r²SCAN + T-matrix and Boltzmann transport predicts that the point defect B_i in 4H-CSi (4H, q = +3, without phonon-carrier scattering, n_def = 1×10²⁰ cm⁻³) (remark: this method missed its lab check on dopants that give free carriers; the defect's scattering is probably a little low) has a mode-averaged phonon-defect scattering rate at ν = 2 THz of 0.026 ns⁻¹, a mode-averaged phonon-defect scattering rate at ν = 3 THz of 0.15 ns⁻¹, a mode-averaged phonon-defect scattering rate at ν = 4 THz of 0.60 ns⁻¹, a mode-averaged phonon-defect scattering rate at ν = 6 THz of 5.1 ns⁻¹, a mode-averaged phonon-defect scattering rate at ν = 8 THz of 58 ns⁻¹ and a mode-averaged phonon-defect scattering rate at ν = 12 THz of 170 ns⁻¹.